Computed values

| compound | symmetry | functional | result |
|---|---|---|---|
| ordered Mg₀.₈Zn₀.₂O | #87 | DFT-PBEsol | effective mass of electrons 0.32 m₀ |
| MnPtNi6 | P4/mmm | DFT-PBE | mean atomic volume 11.8 Å^3/atom |